First-principles data

[r2SCAN + Boltzmann transport with a constant mean free path] Mg₃Co₂Ga₇ (No. 15), after r2SCAN structural relaxation, unit cell with a < c < b (remark: this method missed its lab check; the bands' parts of the mean Hall coefficient nearly cancel, so unequal scattering could change even its sign; so anisotropic that a polycrystal's value can lie far from the mean): apparent carrier concentration from the magnitude of the mean Hall coefficient at 295 K = 6.05 ×10²² cm⁻³, Hall mobility μH at 295 K per nanometer of mean free path = 0.499 cm² V⁻¹ s⁻¹
[r²SCAN] interstitial B at the Σ3 (112)[1-10] symmetric tilt grain boundary in fluorite CoSi2, most favorable segregation site, 1 solute per 1.04 nm²: smallest B-Si spacing around the B solute = 2.04 Å, smallest B-Co spacing around the B solute = 2.17 Å, Bader partial charge of the B impurity atom = -1.57 e, site volume of the B solute from Voronoi tessellation = 9.1 Å³